First-principles data

baddeleyite-type hafnium dioxide, S–Zr complex (SO–ZrHf), q = +1, S = 1/2, 3-fold coordinated O site with a mean Hf–O distance of 2.08 Å, approximate C1 symmetry by r2SCAN on HSE06 geometries (remark: this charge is never the stable one) => total spin population on the Hf atoms 0.00 electrons, total spin population on the O atoms 0.45 electrons, total spin population on the S atoms 0.53 electrons, total spin population on the Zr atoms 0.02 electrons
HfZrO4 (space group Pc), Sc on Hf's site next to a vacancy of O, polar orthorhombic phase, Hf and Zr in alternate (001) planes, charge +2, spin 1/2, on the O site with 2 Hf and 1 Zr at a mean 2.11 Å, about C1 symmetry by DD-PBE0 on HSE06 geometries => total spin population on the Hf atoms 0.00 electrons, total spin population on the O atoms 1.04 electrons, total spin population on the Sc atoms -0.01 electrons, total spin population on the Zr atoms -0.03 electrons
HfSiO4 (space group I41/amd), Ti on Hf's site, charge +1, spin 1/2, about C1 symmetry by r2SCAN on HSE06 geometries => total spin population on the Hf atoms -0.02 electrons, total spin population on the O atoms 1.04 electrons, total spin population on the Si atoms -0.01 electrons, total spin population on the Ti atoms -0.01 electrons